## Ba₂Pd₂Bi in C2/c
r²SCAN+rVV10 results
unscreened intraband plasma energy: 2.05 eV
smallest principal Drude plasma energy ħω_p: 1.33 eV
lowest plasmon energy: 9.40 eV
total solar absorptance of an opaque surface: 55 %
visible light transmittance of a 10 nm film: 37 %
hyperbolic window width: 0.00 eV